DFT results

Crystal  Symmetry  System  Functional  Remark  Result  expt.
Li3O4V  P2/c  ε = -3% along [010], all other strain components zero  DFT (LDA)  -  electron effective mass m* 3.18 m_0  -
Ag4O5Te  I4/m  -  PET-OMAD-S (machine-learned potential)  -  V/N 13.6 Å³/atom  -
Co3GeTe4  I-42m  spins ferromagnetic  DFT (r2SCAN)  -  calculated bandgap energy 0.00 eV  -
CoGaRuTa  F-43m  -2% isotropic strain within the (111) plane  DFT (r2SCAN)  -  DOS within ~0.2 eV of E_F 0.331 states/eV per atom; mean Fermi speed 3.776 10⁵ m/s; spin polarisation of the electronic states near the Fermi level 96.79 %; highest spin magnetic moment among all atomic sites 1.111 μ_B; orbital moment of the most magnetic element 0.043 μ_B; energy difference ΔE with respect to the unstrained lattice 15.45 meV atom⁻¹  -
HgZnO2  R-3m  -2.4% biaxial strain in the (10-10) plane, other dimensions held  SevenNet-0 (machine-learned potential)  -  energy difference ΔE with respect to the unstrained lattice 17.54 meV atom⁻¹; average in-plane stress (σ_xx + σ_yy)/2 (tensile > 0) -8.786 GPa  -
F6HgRb2Ru  Fm-3m  -  DFT (r2SCAN)  -  calculated density 4.626 g/cm3; average nearest-neighbor distance 2.305 Å; lattice parameter along the a axis 9.444 Å; average distance from the Hg site to its 6 nearest neighbors 2.790 Å  -
Cr2W5  C2/m  +1.2% isotropic strain within the (010) plane  DFT (r2SCAN)  -  longest W–neighbour distance in the first coordination sphere 3.181 Å; lattice strain Δd/d_0 of the (010) planes -0.847 %  -
I3OP  Pmn2_1  ε = +1.5% along [001], all other strain components zero  rev-vdW-DF2  -  calculated minimum direct band gap 1.830 eV  -
ordered TiPtSe2.5Te1.5  Pm  -  rev-vdW-DF2  -  DOS within ~0.4 eV of E_F 0.315 states/eV per atom  -
ordered PbS0.75Te0.25  Cmmm  -  SCAN  doubtful: it includes the strain energy of another functional's geometry  E_form -0.54 eV/atom  -
As2Ga6PSb3  P1  -  DFT (PBEsol)  doubtful: it relaxed to a cell whose proportions differ from the given one's by over 8%  V/N 25.1 Å³/atom  -
1T-HfSe2  P-3m1  uniaxially strained by +3% along [0001]  HSE06+D3  -  lattice parameter along the a axis 3.733 Å; lattice parameter c 6.522 Å; calculated density 7.096 g/cm3; average nearest-neighbor distance 2.661 Å; shortest bond length from Se to its first coordination sphere 2.661 Å; longest Se–neighbour distance in the first coordination sphere 2.661 Å  unstrained HfSe2 (P-3m1): density = 7.46 g/cm³; unstrained HfSe2 (hexagonal, P-3m1): a = 3.745, c = 6.16 Å
Al3BiGaP3  R3m  -  DFT (LDA)  -  V/N 22.4 Å³/atom  -
Ge3IrSr  I4mm  uniaxially strained by -0.75% along [110]  DFT (r2SCAN)  -  calculated bandgap energy 0.00 eV  -
Cs3H3MoO3  R3  -  DFT (PBEsol)  -  V/N 19.6 Å³/atom  -
cubic Al3Ti  -  +0.75% isotropic strain within the (001) plane  DFT (PBEsol)  -  DOS within ~0.2 eV of E_F 0.599 states/eV per atom; mean Fermi speed 5.155 10⁵ m/s; energy difference ΔE with respect to the unstrained lattice 1.013 meV atom⁻¹; average in-plane stress (σ_xx + σ_yy)/2 (tensile > 0) 1.630 GPa  -